Simulation summary

| Compound | Symmetry | System | Theory | Remark | Result |
|---|---|---|---|---|---|
| Mg2RbCsBr3I3 | P-6m2 | - | PBE0@PBE | - | calculated bandgap energy 5.17 eV |
| Zn3SSe2 | P63mc | - | DFT-LDA | - | calculated widest band gap in the vicinity of the Fermi level 1.342 eV; calculated occupied-unoccupied gap 1.342 eV |
| (10-11)-oriented carbon surface | R-3 | hydrogen-terminated film, 4.0 Å thick | HSE06@PBE | - | ionization energy 5.34 eV |
| (001)-oriented CdZnNa4S4 surface | I222 | 21.8 Å thick | HSE06@PBE | - | calculated direct gap Eg,dir 3.096 eV |
| (010)-oriented Ge5SSe2Te2 surface | Cm | 4.0 Å thick | DFT-LDA | - | ionization energy 5.03 eV |
| Sb2AsPO10 | C2 | - | SevenNet-l3i5 (machine-learned potential) | - | compression modulus 80 GPa |
| (110)-oriented rock salt strontia surface | - | 7.2 Å thick | DFT-LDA | - | ionization energy 3.50 eV |
| Al2TeSe | R3m | neutral Se vacancy, 28-atom cell | PBE+D3(BJ) | - | avg. 1NN radial relaxation around the defect (+ outward, − inward) -0.304 Å; displacement d_max of the most displaced host atom 0.342 Å |
| Ga2GeSiO7 | Cm | - | DFT (PBEsol) | - | separation of the closest pair of atoms 1.592 Å |
| AlInO3 | R3m | neutral antisite Al on the In sublattice, calculated in a cell of 35 atoms | PBE0+D3(BJ) | - | calculated widest band gap in the vicinity of the Fermi level 4.335 eV; calculated occupied-unoccupied gap 4.335 eV |
| KF | - | (110) film, about 11 Å thick | DFT (PBEsol) | - | ionization energy 5.62 eV |
| (110)-oriented L10 PtCo surface | P4/mmm | 5.6 Å thick | DFT (PBEsol) | - | E_surf 2.63 J/m2 |
| In2Ga3PAs4 | I-4m2 | - | PET-OMat-S (machine-learned potential) | - | Voigt–Reuss–Hill shear modulus 32.33 GPa; Hill Young's modulus EH 81.31 GPa; stiffness matrix element C11 105.3 GPa; stiffness matrix element C12 21.21 GPa; stiffness matrix element C13 41.10 GPa; stiffness matrix element C33 85.48 GPa |
| Ga2AlAs3 | I-4m2 | (100) surface, 8.1 Å film | DFT (PBE) | - | electron affinity 3.98 eV |
| NiCu4La | Cmmm | - | PET-OMat-S (machine-learned potential) | - | volume per atom 15.4 Å3/atom |
| (010)-oriented SnAg2BaS4 surface | I222 | 3.6 Å thick | DFT-LDA | doubtful: it includes the strain energy of another functional's geometry | E_surf 0.36 J/m2 |